Calculated properties

| Formula | Symmetry | Case | Theory | Remark | Theoretical band gap [eV] | observed |
|---|---|---|---|---|---|---|
| (101) tetragonal YCu4Zn2 surface | I4/mmm | t_film = 11.6 Å | HSE | - | 0.00 | - |
| tetragonal GdTe2 (gadolinium ditelluride) | P4/nmm | (100)-oriented surface, t_film = 8.8 Å | HISS | - | 0.83 | - |
| monoclinic Al8P5Bi3 | Pm | - | GW (G₀W₀@r²SCAN) | - | 0.62 | - |
| (110) cubic CuGaGe surface | F-43m | t_film = 10.2 Å | LDA | - | 0.00 | - |
| (010) monoclinic Y6As5Bi surface | C2/m | t_film = 12.4 Å | HSE | - | 0.00 | - |
| trigonal ordered Sr0.5Ca0.5AuGa | P-3m1 | - | HSE | - | 0.00 | - |
| Sc4GeS3 | - | slab cut parallel to the (100) plane, t ≈ 8 Å, outermost Sc atoms replaced with In | r²SCAN | - | 0.00 | - |
| (010) orthorhombic PbBrI surface | Pnma | t_film = 11.2 Å | HSEsol | - | 3.34 | - |
| triclinic CuNb2O6 (copper(II) niobate) | P-1 | (100)-oriented surface, t_film = 7.3 Å | r²SCAN+D3(BJ) | not the ground state | 1.07 | bulk CuNb2O6 (phase not stated): band gap = 1.9 eV |
| tetragonal Na4H8InBO8Cl2 | P-4m2 | - | PBE0 | - | 6.21 | - |
| hexagonal Y2CuAs2 | P63/mmc | - | LDA (VWN) | - | 0.00 | - |
| (001) ullmannite-type IrBiSe surface | - | t_film = 9.4 Å | r²SCAN | doubtful: the gap is so narrow that the bands may be crossed or inverted | 0.13 | - |
| Mg2MnI4Br2 | C2/m | - | GW (G₀W₀@r²SCAN) | - | 4.88 | - |
| Mg3Y4Bi | R-3m | (10-10) surface, 7.7 Å film | GGA-PBEsol | - | 0.00 | - |
| IrRh3 | Pmmm | (110) surface, 8.8 Å film | HSE | - | 0.00 | - |
| trigonal PdAuAgSn2 | P3m1 | - | HISS | - | 0.00 | - |
| tetragonal BaRhPtIn2 | P4/nmm | - | HSE | - | 0.00 | - |
| (110) cubic CoV surface | Pm-3m | t_film = 6.1 Å | N12 | - | 0.00 | - |
| CaZnGa3 | I4mm | (100) surface, 8.3 Å film | r²SCAN | - | 0.00 | - |
| (100) tetragonal Ru2CoAl3 surface | P4/nmm | t_film = 6.2 Å | r²SCAN | - | 0.00 | - |
| (10-10) trigonal Mg2Sc3Pd4 surface | P-3m1 | t_film = 7.9 Å | HSE | - | 0.00 | - |
| trigonal Cs3ClBr2 | P-3m1 | - | HISS | - | 6.05 | - |
| (010) orthorhombic Hf3Se surface | Cmcm | t_film = 10.2 Å | r²SCAN+SOC | - | 0.00 | - |
| (110) monoclinic MgSn2 surface | C2/m | t_film = 9.2 Å | LDA | - | 0.00 | - |